Calculated properties

half-Heusler TaIrGe, interstitial H by r2SCAN, against HSE06's band edges → donor ionization energy 0.12 eV, acceptor level above the VBM 1.49 eV, distance of the deepest charge transition level from the closer band edge 0.12 eV, E$_f$(H_i⁺, E$_F$ = E$_{VBM}$) 0.76 eV
Sc$_3$Mg$_2$Zr$_2$Nb$_4$Al$_9$ (R3m, rhombohedral) by r2SCAN → calculated VBM–CBM gap 0.00 eV
Ge9Se16F4 (I-4) by HSE06 → calculated VBM–CBM gap 2.61 eV
NiTi(PO4)2 (P21/m) by r2SCAN+U → volumetric mass density 3.59 g/cm^3, decomposition energy ΔE$_d$ (compound minus competing phases) 32 meV atom⁻¹
Zr$_3$Sb (P4/mmm, tetragonal), spin-restricted by r2SCAN → volume per atom 22.9 Å^3/atom
YAgF$_4$ (Cm, monoclinic), (201) surface plane by r2SCAN → surface energy σ 0.61 J/m²
LiAlNb$_2$Se$_4$Cl$_3$ (R3, rhombohedral) by optB86b-vdW → volumetric mass density 3.83 g/cm^3, decomposition energy ΔE$_d$ (compound minus competing phases) 86 meV atom⁻¹, total DOS at the Fermi energy 0.25 per eV per atom
ZnBe2S3 (Cmc21) by r2SCAN → energy separation to the next conduction band at the CBM 1.18 eV, closest approach in energy of the top valence band to the next lower band around the VBM 0.00 eV, m$_h$* along the lightest direction 0.85 mₑ, effective hole mass m$_h$* along the direction of largest mass 1.49 mₑ, magnitude of the exchange splitting of the valence band edge 0.00 eV, VB1–VB2 splitting at the VBM 0.00 eV
AcFeO$_3$ (Pm$\bar{3}$m, cubic) by r2SCAN → volume per atom 12.5 Å^3/atom
TaNi$_{13}$Pd$_2$Al$_4$ (P4$_2$/m, tetragonal) by r2SCAN → volumetric mass density 9.01 g/cm^3, decomposition energy ΔE$_d$ (compound minus competing phases) 45 meV atom⁻¹, cohesive energy 4.97 eV/atom, total DOS at the Fermi energy 0.57 per eV per atom
BeCo2Al6O12 (P-3m1) by r2SCAN+U → shear modulus G 115 GPa, modulus of elasticity in tension 293 GPa
Ti$_9$O$_2$N$_8$ (R$\bar{3}$m, rhombohedral) by PBEsol → formation energy -2.08 eV/atom
Sr3Cu2Mo4O16 (P1) by r2SCAN+U → volume per atom 14.3 Å^3/atom
Li2AcPt3 (P6/mmm) by r2SCAN → calculated VBM–CBM gap 0.00 eV
LaY$_2$IrN (Cmcm, orthorhombic) by r2SCAN → volumetric mass density 8.02 g/cm^3, decomposition energy ΔE$_d$ (compound minus competing phases) 192 meV atom⁻¹, cohesive energy 5.85 eV/atom, total DOS at the Fermi energy 0.70 per eV per atom
Rb$_2$MgHfO$_2$F$_4$ (P4/mmm, tetragonal) by DD-RSH-CAM with spin-orbit coupling → offset of the lowest direct gap above the band gap calculated with DD-RSH-CAM 0.57 eV